DFT results

PBEsol predicts that TeS (space group No. 1) (-1% biaxial strain parallel to (001)) has a cell length a of 4.026 Å, a b lattice parameter of 4.135 Å, a c of 10.55 Å, a density ρ of 5.141 g/cc, an average nearest-neighbor distance of 2.387 Å and a minimum distance from Te to its nearest neighbors of 2.512 Å.

MACE-MPA-0 (machine-learned potential) gives Ga5CuO8 (space group No. 216) a modulus of rigidity (Hill average) of 66.57 GPa, a polycrystalline Young's modulus (Hill) of 175.2 GPa, an elastic stiffness coefficient c11 of 221.6 GPa, an elastic stiffness coefficient c12 of 127.2 GPa, an elastic stiffness coefficient c44 of 83.81 GPa and a ν_VRH of 0.316.

EAM (force field) predicts that Al2CuZr2 (space group No. 127) has an average volume per atom of 19 A^3/atom.

LDA predicts that Hf3WTe8 (space group No. 187) (remark: doubtful: it includes the strain energy of another functional's geometry) has a ΔEf of -0.5 eV per atom.

PBEsol gives GaAlN2 (space group Pmn21) (-4.5% biaxial strain in the (001) plane) an E_strained − E_unstrained of 68.43 meV per atom and an average in-plane stress (tensile positive) of -23.36 GPa.

PBEsol gives SnZnCu2S2Se2 (space group No. 42) (remark: without LO-TO splitting) a maximum zone-center phonon frequency (no LO-TO splitting) of 308 cm^-1.

PBEsol predicts that PbGaIO6 (space group No. 149) (+1% biaxial strain parallel to (0001)) (remark: without LO-TO splitting) has a maximum zone-center phonon frequency (no LO-TO splitting) of 658 cm^-1.

HSE06 predicts that In5N2P2As (space group R3m) has a ΔEf of 0.0 eV per atom.

HSE06 predicts that NbTaBaO6 (space group No. 8) has a calculated Eg^dir of 5.294 eV.

r2SCAN0 predicts that Cd6SeTe5 (space group No. 156) has a calculated VBM–CBM gap of 2.2 eV.

HSE06 predicts that HfBaN2 (space group No. 122) has a ΔEf of -1.3 eV per atom.

LDA predicts that H2InCl5 (space group No. 1) has a direction-averaged hole mass mh (harmonic mean) of 1.270 m₀.